DFT results

the reaction Ru(C2H5)Cp(CO)2* + O* → Ru(C2H5)(CO)2* + cyclo[CH(O)CHCHCHCH]* on Ru(10-15) was studied in rev-vdW-DF2 (remark: this method puts whole depositions too far uphill), where its reaction energy (each species adsorbed separately) equals -0.48 eV. m-Hf0.5Zr0.5O2 (P21/c) (polar-phase (011) in-plane lattice, ε∥ = +3%, this phase in its lowest-energy epitaxial orientation, single quasirandom Hf16Zr16O64 supercell) was studied in DFT (PBEsol) (remark: not checked against measurements), where its mean static permittivity (at fixed strain) equals 21.4, its static permittivity normal to the film (at fixed strain, with its long axis at about 45° to the film's normal, its twofold axis in the film's plane and the normal within its obtuse angle) equals 22.0, its mean optical permittivity equals 5.35, its lowest principal static permittivity (at fixed strain) equals 17.9, its middle principal static permittivity (at fixed strain) equals 23.1 and its highest principal static permittivity (at fixed strain) equals 23.3. Y-doped monoclinic ZrO2 (P21/c) with Y on 6.25% of cation sites and charge-compensating vacancies on 1.56% of O sites (polar-phase (111) in-plane lattice, ε∥ = +1%, this phase in its lowest-energy epitaxial orientation, single quasirandom Zr30Y2O63 supercell) was studied in HSE06 on r2SCAN+rVV10 geometries (remark: not checked against measurements), where its highest filled level relative to the polar Pca21 film's (aligned at the anions) equals -0.20 eV and its lowest empty level relative to the polar Pca21 film's (aligned at the anions) equals -0.02 eV. Within r2SCAN+rVV10, a 5-atom iridium nucleus on the surface of monolayer MoTe2 (energetically best mounded or standing shape) is found to have a shortest Ir-Ir distance within the cluster of 2.40 Å, a shortest distance to a surface Te atom of 2.47 Å, a net Bader charge on the cluster of -1.06 e, a net Hirshfeld spin moment on the cluster of 0.7 μB and an adhesion energy against the free cluster frozen in this shape (positive if bound) of 7.20 eV. Within r2SCAN+rVV10 with PBEsol's Born charges and ε∞, the perovskite polymorph of SrSnO3 ((111) film biaxially strained by +2%, P21/c structure, pseudo-cubic cell with a ≤ b ≤ c, single domain, clamped at constant strain, 0 K) (remark: not checked against measurements) is found to have a lowest principal static permittivity of 15.3, a middle principal static permittivity of 17.9 and a highest principal static permittivity of 18.1. Pt/Cu(111) (single adatom) (before reaction with the surface) was studied in DFT (PBEsol) (remark: the same calculation in r2SCAN+rVV10 missed its lab check; the program warned about an electronic state), where its binding energy against the free atom (positive if bound) equals 4.92 eV. interstitial Se inside the layer in free-standing monolayer 2H-WSe2 was studied in r2SCAN+rVV10 (remark: the same atoms are lower as another defect; such values missed their lab check), where its transition level above valence band (0/-1) equals 1.63 eV, its transition level below conduction band (0/-1) equals 0.07 eV and its transition level relative to the vacuum level (0/-1) equals -3.71 eV. Within DFT-LDA, sphalerite-structure AlN:In (4.17 at.% of cations) (cell and ions relaxed to zero stress, single Al46In2N48 SQS cell) (remark: not checked against measurements) is found to have an energy relative to the wurtzite phase of 40.2 meV per formula unit. S at the Σ5 (210)[001] symmetric tilt grain boundary in fcc Ag (one solute atom per 0.75 nm²) was studied in RPBE (remark: only its sign in r2SCAN was checked against measurements), where its Rice-Wang change in the work of separation per solute atom (negative if embrittling) (solute left where the cleavage finds it) equals -0.52 eV. the reaction OH* → H* + O* on Ir(211) was studied in harmonic transition-state theory on optB88-vdW//rev-vdW-DF2 (remark: the same calculation in rev-vdW-DF2 missed its lab check on barriers), where its log10 of the forward rate constant in s⁻¹ (200 °C) equals 3.9, its log10 of the forward rate constant in s⁻¹ (300 °C) equals 5.4, its log10 of the forward rate constant in s⁻¹ (400 °C) equals 6.5 and its log10 of the backward rate constant in s⁻¹ (300 °C, per site at unit coverages) equals 2.3. Within DD-RSH-CAM, Ir at the C position (Ir_C) in beta-SiC is found to have a highest stable charge of 1 e and a lowest stable charge of 0.00 e. A Ga atom (bonded to 4 O; 2.86 Å from the defect) at an O vacancy holding one H (charge -1; as H on metal; the missing O was bonded to 2 Ga and 1 Zn; nearest metals Ga at 1.2 Å, Ga at 1.8 Å, Zn at 2.5 Å, Ga at 3.3 Å and Ga at 3.3 Å) in amorphous oxide of Ga and Zn in the atomic ratio 5:1 was studied in r2SCAN meta-GGA (remark: such values missed their lab check; a learned potential made the glass; metals trap two of the electrons, and in HSE06 such forms are almost never as stable as charge +1), where its quadrupole coupling C_Q of ⁷¹Ga equals 28.3 MHz and its field-gradient asymmetry η equals 0.52. Within r2SCAN+rVV10, Hf(NMe2)4 adsorbed on bare TiN(111), ending in Ti (coverage 0.68 per nm², reacted: split into HfC8H23N4 (on Ti) and H (on Ti), 2 C-H bonds opened and 1 Hf-H bond formed) (remark: this method missed its lab check; the slab's magnetism is unchecked; the slab's magnetism is probably much exaggerated; other products may be lower) is found to have a reactive adsorption energy from the gas (negative if exothermic) of -6.86 eV. Within DLPNO-CCSD(T)/CBS//B3LYP-D4 plus ωB97M-V/SMD solvation, Al-O bond scission in Al(OH)2(H2O)-OSi(OH)3 (Al silicate cluster model) by H2O2 in water without O-O bond cleavage (3 additional explicit H₂O, etchant at 1 mol L⁻¹, path starting with binding of the new group at the metal center) (remark: this method missed its lab check; includes the metal's uptake of water; the metal may hold too few waters; forms with a further bridge, which can be much lower, were left out) is found to have a Gibbs energy of the reactant complex relative to the separated reactants (25 °C) of -1.1 kJ/mol, a Gibbs energy of the first transition state relative to the separated reactants (Al-O forms, 25 °C) of 10.4 kJ/mol, a Gibbs energy of the first intermediate relative to the separated reactants (with the bond whole and a new group other than water on the metal, 25 °C) of 9.9 kJ/mol, a Gibbs energy of the second transition state relative to the separated reactants (H transfer, 25 °C) of 28.2 kJ/mol, a Gibbs energy of the second intermediate relative to the separated reactants (with the bond whole and a new group other than water on the metal, 25 °C) of 14.8 kJ/mol and a Gibbs energy of the third transition state relative to the separated reactants (H transfer, 25 °C) of 54.4 kJ/mol. Br trapped at a vacancy of Ti in TiSi2 (space group Fddd) was studied in r2SCAN+rVV10 on rescaled r2SCAN geometries (remark: not checked against measurements), where its log10 of the vacancies per host atom needed to trap half of the Br (100 °C) equals -36.1, its log10 of the vacancies per host atom needed to trap half of the Br (400 °C) equals -20.4 and its log10 of the vacancies per host atom needed to trap half of the Br (800 °C) equals -13.1. gaseous Al(CH3CH2CH2CH2)(CH3)2 was studied in PBE0-D3(BJ), where its shortest Al-C distance (centre to ligand) equals 1.961 Å, its longest Al-C distance (centre to ligand) equals 1.97 Å, its intrinsic atomic orbital charge on the central Al equals 1.12 e and its Bader charge on the central Al equals 2.30 e. CH2CHCH2* → CH2CH* + CH2* on Ni-terminated δ-Ni2Si(100) (b < a < c) was studied in harmonic transition-state theory on r2SCAN+rVV10//rev-vdW-DF2 (remark: the same calculation in rev-vdW-DF2 missed its lab check on barriers), where its log10 of the forward rate constant in s⁻¹ (200 °C) equals 0.4, its log10 of the forward rate constant in s⁻¹ (300 °C) equals 2.5, its log10 of the forward rate constant in s⁻¹ (400 °C) equals 4.0 and its log10 of the backward rate constant in s⁻¹ (300 °C, per site at unit coverages) equals 8.7. Within HISS, substitutional N at the O site in a-InGaZnO with In:Ga:Zn = 1:4:1 (O site, d(Ga–O) = 1.83, 1.87, 1.97 Å in the defect-free cell, EF = E_CBM, chemical potentials from ½N2 and ½O2) (remark: a learned potential made the glass; not checked against measurements, and a related check on crystals missed; one site in one model) is found to have a formation energy (charge +1) of 6.83 eV and a formation energy (charge -1) of 3.33 eV. Within ωB97X-D3(BJ), the gas-phase ligand exchange Al(CH3CH(CH3)O)(CH3)2 + SiH3N(CH3)2 → Al(N(CH3)2)(CH3)2 + SiH3OCH(CH3)2 is found to have a Al-N distance (new bond in the first product) of 1.78 Å, a Al-N Mayer bond order (new bond in the first product) of 1.14, a Hirshfeld charge on the Al in the first product of 0.57 e, a Si-O distance (new bond in the second product) of 1.64 Å, a Si-O Mayer bond order (new bond in the second product) of 1.13 and a Hirshfeld charge on the Si in the second product of 0.37 e. an O vacancy holding two H in amorphous In-Ga oxide (In:Ga = 1:5) was studied in r2SCAN meta-GGA (remark: a learned potential made the glass; not checked against measurements), where its standard deviation over sites of the lowest single-hop barrier (charge 0, H moves among the metals) equals 0.38 eV, its standard deviation over sites of the lowest single-hop barrier (charge 0, from two H on metals to one H on metal and a hydroxyl) equals 0.40 eV and its standard deviation over sites of the lowest single-hop barrier (charge 0, from two H on metals to H2) equals 0.29 eV. Within harmonic transition-state theory on optB88-vdW//rev-vdW-DF2, SiCH3* → CH3* + Si* on the (111) face of NiSi2 terminated by Si (remark: the same calculation in rev-vdW-DF2 missed its lab check on barriers) is found to have a log10 of the forward rate constant in s⁻¹ (200 °C) of 2.3, a log10 of the forward rate constant in s⁻¹ (300 °C) of 4.1, a log10 of the forward rate constant in s⁻¹ (400 °C) of 5.4 and a log10 of the backward rate constant in s⁻¹ (300 °C, per site at unit coverages) of -0.2. Within ωB97M-V//ωB97X-D3(BJ), gaseous ZrH2F (name: fluorodihydridozirconium) is found to have a Zr 4d share of the orbital emptied by vertical ionization of 68 %, a Zr 5s share of the orbital emptied by vertical ionization of 26 %, a share of the orbital emptied by vertical ionization that lies outside the free atoms' occupied shells of 6 % and a root-mean-square radius of the orbital emptied by vertical ionization of 1.5 Å. Within B2GP-PLYP-D3(BJ)//ωB97X-D3(BJ), the gas-phase dissociation SnMe(vinyl) → Sn(vinyl) + CH3 (remark: not checked against measurements) is found to have a bond dissociation energy at 0 K of 2.33 eV. Within r2SCAN-D4//ωB97X-D3(BJ), the gas-phase oxidative addition of H2 to Ru(CO)4 to form RuH2(CO)4 (remark: the same calculation in ωB97M-V missed its lab check on transition metals' reaction enthalpies) is found to have a reaction enthalpy at 298 K of -105.6 kJ/mol.